DFT results

When the barium magnesium oxide BaMgO2 [R-3m] is calculated with DFT-PBE, the computed smallest direct band-gap energy Eg,dir is 2.74 eV.